Calculated properties

compound & symmetry & system & functional & remark & result \\
\hline
N & P42/mnm & at 4 GPa & rVV10 & - & directional harmonic mean hole mass ⟨1/m$_h$*⟩⁻¹ 3.397 m_e \\
Ca$_2$LaAuSe$_4$ & Cmmm & - & r2SCAN & doubtful & directional harmonic mean hole mass ⟨1/m$_h$*⟩⁻¹ 0.376 m_e \\
NaAu$_3$HfTe$_4$ & P$\bar{4}$3m & under biaxial strain of +2.4% in the (001) plane & r2SCAN & - & directional harmonic mean hole mass ⟨1/m$_h$*⟩⁻¹ 0.341 m_e; ΔE vs. the undeformed cell 5.138 meV/atom; half-trace of the in-plane stress tensor (compression negative) 1.115 GPa \\
thortveitite-type Mg$_2$P$_2$O$_7$ & - & - & LDA & - & directional harmonic mean hole mass ⟨1/m$_h$*⟩⁻¹ 2.137 m_e \\
ordered WS$_{0.75}$Se$_{1.25}$ & Pm & under biaxial strain of +1.6% in the (001) plane & GFN1-xTB (tight binding) & - & directional harmonic mean hole mass ⟨1/m$_h$*⟩⁻¹ 0.651 m_e; ΔE vs. the undeformed cell 6.008 meV/atom; half-trace of the in-plane stress tensor (compression negative) 3.235 GPa \\
ScAl2BN4 & R3m & - & rev-vdW-DF2 & - & directional harmonic mean hole mass ⟨1/m$_h$*⟩⁻¹ 0.743 m_e \\
BaSiSb$_2$O$_8$ & C2/m & lattice fixed to that of BaSiP$_2$O$_8$ & BEEF-vdW & doubtful & directional harmonic mean hole mass ⟨1/m$_h$*⟩⁻¹ 1.454 m_e \\
ordered Ba$_{0.5}$Sr$_{0.5}$GeSe$_2$ & P2/m & lattice fixed to that of BaSrSn$_2$Se$_4$ & HSE06 & doubtful & directional harmonic mean hole mass ⟨1/m$_h$*⟩⁻¹ 0.691 m_e \\
alpha-cristobalite-like CO$_2$ & - & - & PBEsol & - & directional harmonic mean hole mass ⟨1/m$_h$*⟩⁻¹ 1.403 m_e \\
BaGe$_3$O$_4$ & P$\bar{6}$2c & - & PBEsol & - & directional harmonic mean hole mass ⟨1/m$_h$*⟩⁻¹ 0.788 m_e \\
Pb$_3$SnTe$_4$ & C2/m & under biaxial strain of -1% in the (001) plane & PBEsol & doubtful: the gap is so narrow that the bands may be inverted & directional harmonic mean hole mass ⟨1/m$_h$*⟩⁻¹ 0.074 m_e \\
SiCl$_2$F$_3$I & Cmce & P = 0.5 GPa & rVV10 & - & directional harmonic mean hole mass ⟨1/m$_h$*⟩⁻¹ 1.238 m_e \\
ordered Cd$_{0.25}$Hg$_{0.25}$Zn$_{0.5}$Te & Cm & - & r2SCAN & - & directional harmonic mean hole mass ⟨1/m$_h$*⟩⁻¹ 0.168 m_e \\
Pb6CdSnSe8 & P2/m & - & r2SCAN & doubtful & directional harmonic mean hole mass ⟨1/m$_h$*⟩⁻¹ 0.101 m_e \\
Rb$_2$Ag$_2$SnSe$_4$ & C222 & - & LDA & - & directional harmonic mean hole mass ⟨1/m$_h$*⟩⁻¹ 0.405 m_e \\
AuAgC$_4$N$_4$ & P2/c & - & PBEsol & - & directional harmonic mean hole mass ⟨1/m$_h$*⟩⁻¹ 5.447 m_e \\
alpha-cristobalite GeO2 & P41212 & +2.4% shear strain between [100] and [001] & r2SCAN & - & directional harmonic mean hole mass ⟨1/m$_h$*⟩⁻¹ 2.642 m_e; ΔE vs. the undeformed cell 1.201 meV/atom; shear stress τ 1.102 GPa \\
ordered CaTe$_{0.8}$Se$_{0.2}$ & C2/m & - & LDA & - & directional harmonic mean hole mass ⟨1/m$_h$*⟩⁻¹ 0.334 m_e \\
SrGe2I6 & C2/m & -1% biaxial strain in the (001) plane & r²SCAN+rVV10 & doubtful & directional harmonic mean hole mass ⟨1/m$_h$*⟩⁻¹ 1.032 m_e \\
C$_{22}$H$_{10}$Cl$_4$N$_2$ & P$\bar{1}$ & P = 1 GPa & r²SCAN+D3(BJ) & doubtful & directional harmonic mean hole mass ⟨1/m$_h$*⟩⁻¹ 1.975 m_e \\
CaBPO$_5$ & P3$_1$21 & - & mTASK & - & directional harmonic mean hole mass ⟨1/m$_h$*⟩⁻¹ 1.298 m_e \\
Hf$_2$SnS$_4$Se$_2$ & P3m1 & - & rev-vdW-DF2 & - & directional harmonic mean hole mass ⟨1/m$_h$*⟩⁻¹ 0.316 m_e \\
C5F3BrOS & P21/c & - & r²SCAN+D3(BJ) & doubtful: it relaxed to a cell whose proportions differ from the given one's by over 8% & directional harmonic mean hole mass ⟨1/m$_h$*⟩⁻¹ 3.116 m_e \\
SnCl$_2$F & I4/mmm & P = 6 GPa & GLLB-SC & doubtful & directional harmonic mean hole mass ⟨1/m$_h$*⟩⁻¹ 0.453 m_e \\